First-principles data

Cs2CuNi3F12 in R-3m was studied in r2SCAN+U, where its degree of transport spin polarisation equals 100 %.
SrMgCu2Si2 in P-3m1 was studied in DFT-r2SCAN, where its imaginary part of the interband dielectric function at 3 eV equals 16 and its imaginary part of the interband dielectric function at 5 eV equals 7.8.
the cesium lead mercury bromide CsPbHgBr3 in C2/m was studied in r2SCAN+rVV10, where its average atomic basin volume of cesium from Bader analysis equals 37.4 Å^3, its average atomic basin volume of lead from Bader analysis equals 25.2 Å^3, its average atomic basin volume of mercury from Bader analysis equals 37.8 Å^3 and its average atomic basin volume of bromine from Bader analysis equals 37.7 Å^3.
the sodium cerium actinium telluride Na3Ce2AcTe6 in C2/m was studied in r2SCAN+rVV10, where its electron effective mass along a equals 16 mₑ and its electron effective mass me* along the b direction equals 17 mₑ.
Within DFT-r2SCAN, AgAl5 intermetallic in P4/mmm is found to have a silver 4d density of states at the Fermi energy per eV per silver atom of 0.067 and an aluminum 3p density of states at the Fermi energy per eV per aluminum atom of 0.24.
Within DFT-r2SCAN, HfPSbZr in P-3m1 is found to have a rigidity modulus of 73.9 GPa, an E-modulus of 185 GPa, a ν of 0.25, a crystallographic density Dx of 8.38 g cm⁻³, a bulk modulus (K) of 124 GPa and a universal anisotropy index A^U of 0.75.
Within r2SCAN+rVV10, the thallium promethium uranium sulfide Tl2Pm2US6 in C2/m is found to have an energy offset ΔE to the next same-spin valence band of 0.00 eV.
Within DFT-r2SCAN, Hf2Cu5Zn5 intermetallic in Pmmm is found to have an imaginary part of the interband dielectric function at 3 eV of 10 and an imaginary part of the interband dielectric function at 5 eV of 10.